DFT results

V5Ga2C3 (R-3m) by r2SCAN meta-GGA → calculated band gap 0.00 eV